transition-state theory on r2SCAN+rVV10 gives one CO2 molecule in SiO₂ glass (at one cell's bottleneck, in a ring of 9 Si and 9 O atoms, centred 2.19 Å from the nearest atom of the undisturbed glass, closest contact C to O 2.53 Å) (remark: not checked against measurements; a learned potential made the glass; uncertain by an order of magnitude or more; a real film may be far more permeable) a decimal logarithm of the permeability P (mol m⁻¹ s⁻¹ Pa⁻¹) of that simulation cell in the dilute-gas limit at 200 °C of -23.4, a decimal logarithm of the permeability P (mol m⁻¹ s⁻¹ Pa⁻¹) of that simulation cell in the dilute-gas limit at 400 °C of -21.1 and a decimal logarithm of the permeability P (mol m⁻¹ s⁻¹ Pa⁻¹) of that simulation cell in the dilute-gas limit at 900 °C of -18.6.